Computed values

Crystal & Space group & System & Method & Remark & Result \\
\hline
Co$_3$Al$_3$Pt$_2$Ir$_4$ & I4/mmm & - & PBEsol & - & atomic volume 13.1 Å^3/atom \\
Ga$_4$N$_2$AsSb & P$\bar{4}$m2 & Te incorporated on the Sb sublattice, 1/4 substitution & r2SCAN & doubtful & ΔE$_{sub}$ -0.22 eV \\
InPdPtY & F$\bar{4}$3m & (110) surface plane, thickness t = 9.5 Å & r2SCAN+SOC & - & surface energy per unit area 1.06 J/m² \\
Ir$_8$V & I4/mmm & neutral vanadium antisite on the Ir site (next to 11 Ir and 1 V), 27-atom cell, V-rich growth conditions & PBEsol & - & E$_{form}$ -1.30 eV \\
AlAsSiS & P3m1 & ultrathin sheet, 3 ML & rVV10 & - & energy of cleavage 0.34 J/m² \\
GaAg$_2$SrS$_4$ & I$\bar{4}$2m & (100) surface plane, thickness t = 13.5 Å & r2SCAN & doubtful: the cells may differ in a second way, such as a distortion that only some of them made, so their differences needn't come from the stated change & DOS within ~0.2 eV of E$_F$ 0.401 states/eV per atom \\
Pb$_4$S$_3$Se & Pmmm & As incorporated on the Se sublattice, 1/4 substitution & optB88-vdW & doubtful: it includes the strain energy of another functional's geometry & ΔE$_{sub}$ 1.76 eV \\
AuCsSe$_2$S & C2/c & (001) surface plane, thickness t = 3.5 Å & PBEsol & - & surface energy per unit area 0.13 J/m² \\